HSE gives SrCd5Cl12 (space group C2/m) a calculated band gap with spin-orbit coupling of 5.00 eV. r²SCAN gives Ti8MnCu3 (space group P4/mmm) a formation energy of -0.1 eV/atom.